We ran r²SCAN on triclinic MoLiO2 (P-1, No. 2) and found that its computed lowest direct bandgap is 1.36 eV.
We ran HSE06 on tetragonal SnAlF5 (P4, No. 75) and found that its computed lowest direct bandgap is 5.55 eV and its bandgap calculated with spin–orbit coupling (SOC) is 5.29 eV.
We ran HSE06 on trigonal Ge2TeI2 (P-3m1, No. 164) and found that its computed lowest direct bandgap is 1.64 eV.
When monoclinic SnK2Cl6 is calculated with HSE06, the computed lowest direct bandgap is 4.13 eV.
When LuInF6 (R-3) is calculated with HSE06, the computed lowest direct bandgap is 8.13 eV.
We ran r2SCAN+rVV10 on NaPbOBr (P4/nmm) and found that its computed lowest direct bandgap is 2.60 eV.
We ran HSE06 on CaPb2Br6 (Immm) and found that its computed lowest direct bandgap is 3.99 eV.
When tetragonal WCaO4 (I41/a, No. 88) is calculated with HSE06, the computed lowest direct bandgap is 5.83 eV, the mass density is 6.05 g/cm³ and the decomposition energy (negative if stable) is -115 meV per atom. In experiments on it, the density is 6 g/cm³ (scheelite, approximate).
We ran HSE06 on hexagonal TiZnO3 and found that its computed lowest direct bandgap is 4.78 eV. Experiment gives it a band gap of 3.1 eV.
We ran r²SCAN on tetragonal VLi3S4 (I-42m, No. 121) and found that its computed lowest direct bandgap is 2.02 eV.
When cubic IrBaRbH6 (F-43m, No. 216) is calculated with HSE06, the computed lowest direct bandgap is 4.41 eV.
When HoCuSnCl6 (R3) is calculated with HSE06 (remark: 4f levels left out), the computed lowest direct bandgap is 4.00 eV.